Simulation summary

According to r2SCAN on HSE06 geometries, substitutional Co in alpha-Ge (at the measured lattice, charge -2, spin 3/2, about Td symmetry, nucleus: Ge with 4 Ge at 2.44 to 2.46 Å, 10.11 Å from the atom with the most spin, mean of 12 alike) has an atomic spin population (Voronoi partitioning) of 0.006 electrons.
According to PBEsol + Kubo-Greenwood, amorphous Ru35Nb65 (melt-quenched, atoms at rest) (remark: the same calculation in r2SCAN missed its lab check on glasses; not fully relaxed; a learned potential made the glass) has a residual resistivity of 105 micro-ohm cm.
According to HSE06 at r2SCAN's lattice, F on O's site next to interstitial H in ZrSiO4 (I41/amd) (charge 0, C1 symmetry, local vibrational mode: the 3rd highest of 4, in a phonon gap) (remark: its lab check passed, but had no case like this) has a ν_harm of 845 1/cm.
According to RPBE//rev-vdW-DF2, the reaction MoHCp(CO)3* → MoH(CO)3* + (Cp)* on Mo(110) precovered with 11.4 O per nm² (slab area 1.75 × 10⁻¹⁴ cm² per cell) (remark: the layer has a lower arrangement that the search missed; the barrier may be far too high, as the path may not begin at the reactant's lowest pose; the layer rearranges into a higher form than its reference, and a lower one may exist; DFT didn't follow the whole path) has a saddle-point energy with respect to the gaseous reactant of 4.26 eV.
According to r2SCAN meta-GGA, a Ga atom (bonded to 4 O; 3.23 Å from the defect) at interstitial H (charge -1; as H on metal; nearest metals Ga at 1.6 Å, Zn at 1.8 Å, Ga at 2.9 Å, Ga at 3.2 Å and In at 3.4 Å) in amorphous multicomponent oxide with In, Ga and Zn cations in a mole ratio of 3:2:1 (remark: not checked against measurements; a learned potential made the glass; usually not the lowest form at this charge; without the cell's charged background, about 0.2 eV higher per unit of positive charge; with the core hole its sign may differ) has a Ga 1s binding energy shift in the initial-state approximation, relative to the Ga mean in the pristine film of -0.01 eV and a Ga 1s binding energy shift in the initial-state approximation, relative to the same atom without the defect of -0.03 eV.
At the r2SCAN with HSE06 band edges level, a Pt atom occupying a Zr lattice site in ordered Hf₀.₅Zr₀.₅O₂ (P2₁) (chemically ordered alloy) (remark: spin-orbit coupling matters here, and is left out; less sure for a partly filled d or f shell; the host's gap may be too narrow) shows a (+1/0) CTL above the VBM of 1.16 eV, a (+1/0) CTL below the CBM of 4.55 eV, a (0/-1) CTL above the VBM of 2.82 eV, a (0/-1) CTL below the CBM of 2.88 eV, a (-1/-2) CTL above the VBM of 3.07 eV and a (-1/-2) CTL below the CBM of 2.63 eV.
At the LAK on r2SCAN geometries level, an O atom (bonded to 4 In; 3.59 Å from the defect) at interstitial H (charge +1; as a hydroxyl; nearest metals In at 2.5 Å, In at 2.6 Å, In at 2.6 Å, In at 2.7 Å and In at 3.2 Å) in amorphous In-Ga-Zn oxide (In:Ga:Zn = 10:1:1) (remark: such values missed their lab check; a learned potential made the glass) shows a ¹⁷O quadrupolar coupling constant C_Q of 1.78 MHz.
At the r2SCAN+rVV10 level, ferroelectric orthorhombic (Pca2_1) Hf₀.₅Zr₀.₅O₂(111) sandwiched between short-circuited Pt(111) electrodes (6 cation planes thick, ordered alloy, fcc Pt strained to fit the film, abrupt single-domain model, polarization counted from cubic fluorite, polarized from bottom to top, with one O vacancy just above cation plane 4 from the bottom (by its place in the cubic fluorite), on a site that is threefold in the bulk, one per 45 Å², neutral cell) (remark: not checked against measurements; an electrode reconstructed; the defect may be spread over several sites) shows a distance from the vacancy to the nearest Zr atom after relaxation of 2.10 Å, a distance from the vacancy to the nearest O atom after relaxation of 1.62 Å and a distance from the vacancy to the nearest Hf atom after relaxation of 2.32 Å.
At the PW6B95-D3(BJ)//ωB97X-D3(BJ) level, the gas-phase reaction Hf(CH3O)3Cp + SiH(OSiH3)3 → HfH(CH3O)2Cp + Si(OCH3)(OSiH3)3 (second reactant: a molecular model of a hydride; surface modeled: silica) (remark: not checked against measurements; DFT didn't confirm the whole path) shows a TS enthalpy at 298 K relative to separated reactants (singlet pathway, step 1 of 2) of -11.4 kJ/mol.
According to DD-RSH-CAM, a Pt atom occupying a La lattice site in rhombohedral LaAlO₃ has a ZPL for capture of a valence-band hole (initial charge state -1) of 3.21 eV, a lattice relaxation energy for hole capture by the -1 charge state of 1.29 eV, a mean phonon energy of the q → q + 1 hole-capture transition with q = -1 of 63 meV, a HR factor S, lower limit (h⁺ capture, charge state -1) of 20.4, a classical NMP hole-capture barrier (initial charge state -1) of 0.72 eV and an emission peak energy for radiative hole capture in charge state -1 of 1.92 eV.
According to r2SCAN+rVV10, the etch step (*Si)2SiBr2 + Cl(g) → (*Si)SiBr2Cl + *Si• (Cl• breaking the Si-Si back bond; once the site has reacted with 1 Br2) on Si(100)-(2×1) slab fully Br-capped at the dimers, one Br per dimer atom (periodic surface cell, 1.18 nm² in area) (remark: this method missed its lab check on barriers; includes the strain of a crowded layer; its electronic state is in doubt; one ligand starts as a bridge to another atom; other bonds change too; semilocal DFT tends to lower or remove radicals' barriers; without the halogen atom's spin-orbit coupling) has a saddle-point energy relative to the separated reactants of -0.21 eV.
According to r2SCAN+rVV10, an Al atom (bonded to 3 Cl, and to 2 F of the surface) of intact adsorbed AlCl3 on AlN(0001) with 3/4 ML of F (1 ML = one per top-layer Al atom) (adsorbed at a surface density of 1.00 × 10¹⁴ per cm²) (remark: the slab has an unscreened polarization field; partly dissociated, with a bond stretched by over 18%; at best metastable, as a reacted form is lower; a bond of the surface opens) has a shortest Al–Cl bond of 2.05 Å, a longest Al–Cl bond length of 2.56 Å, a shortest Al(adsorbate)–F(surface) bond length of 1.76 Å, an Al-F bond length to surface (max) of 1.77 Å and a height relative to the topmost heavy atom of the surface before adsorption of 0.9 Å.
According to r2SCAN+rVV10, In_4 on ML 1T-HfS₂ (no reaction with the surface) (remark: this method missed its lab check; a larger cell may hold a lower, longer shape) has an E(heaped or upright) − E(flat-lying) of 0.79 eV.
According to r2SCAN with half a core hole, an O atom (neighbours Ga at 1.84 Å (which has 4 O), Ga at 1.85 Å (4 O), Ga at 1.97 Å (5 O)) in amorphous In-Ga oxide (In:Ga = 1:5) (defect-free, quenched sample 1, 1 eV broadening, energy scale calibrated to ZnO's measured peak) (remark: such values missed their lab check; a learned potential made the glass) has a X-ray absorption onset E_onset at the O K edge (0.25 Mb criterion) of 533.03 eV, a spectral centroid Ec of the oxygen K-edge absorption in the range 528 to 548 eV of 539.53 eV, a position of the 1st of 2 absorption peaks at the O K edge of 536.1 eV and an O K-edge photoabsorption peak location (no. 2 of 2) of 540.0 eV.
At the PBEsol on HSE06 geometries level, an Al atom occupying a Si lattice site paired with an Al atom occupying a Si lattice site in β-Si₃N₄ (P6₃/m) (charge -1, spin 1/2, about Cs symmetry, nucleus: Si with 4 N at 1.69 to 1.75 Å, 4.4 Å from the atom with the most spin, mean of 2 alike) shows an atomic spin population (Voronoi partitioning) of 0.000 electrons.
At the r2SCAN+rVV10//rev-vdW-DF2 level, Al(CH₃)F₂ adsorbate on Ni₂Al₃(101̄1), Al-terminated (remark: the same calculation in rev-vdW-DF2 missed its lab check) shows a ΔE_ads (negative for stable adsorption) of -2.58 eV and a formation energy w.r.t. Al(s) + CH₄(g) + HF(g) + H₂(g) of -4.60 eV.